Calculated properties

As measured, FeTiO3 (ilmenite, R-3) has a bulk modulus of 177 GPa (single crystal, isothermal, K' assumed 4, diamond anvil cell XRD). r²SCAN+U predicts that FeTiO3 in P-1, triclinic has a B0 of 185 GPa.
r²SCAN predicts that NaSrAs in P-62m has a B0 of 37 GPa.
r²SCAN predicts that NiAs-type PtBi in P63/mmc, hexagonal has a B0 of 119 GPa.
r²SCAN predicts that IrSbTe in P213, cubic has a B0 of 133 GPa.
r²SCAN predicts that V5SiC2 in Cmcm, orthorhombic has a B0 of 231 GPa.
r²SCAN predicts that Li2SbSe3 in P-1, triclinic has a B0 of 16 GPa.
r²SCAN gives DyUN2 in R-3m, rhombohedral a B0 of 181 GPa.
Experimentally, BaO (Fm-3m) has a bulk modulus of 66.2 GPa (halite, 298 K, isothermal, K' fixed at 5.7). r²SCAN+rVV10 gives rock-salt BaO in Fm-3m, cubic a B0 of 79 GPa.
r²SCAN+rVV10 gives BaBe2N2 in I4/mcm, tetragonal a B0 of 108 GPa.
r²SCAN predicts that In3O4 in Fd-3m, cubic has a B0 of 142 GPa.
r²SCAN gives Hf4O in Cmce, orthorhombic a B0 of 146 GPa.
r²SCAN predicts that Mg5Se4S in Immm has a B0 of 69 GPa.
r²SCAN gives Y3AlO6 in Cmc21, orthorhombic a B0 of 152 GPa.
r²SCAN+U predicts that LaMoO3 in Pnma, orthorhombic has a B0 of 177 GPa.
r²SCAN predicts that YAu3Ga2 in C2/m has a B0 of 107 GPa.
r²SCAN gives Ti4GeSi7 in I212121, orthorhombic a B0 of 146 GPa.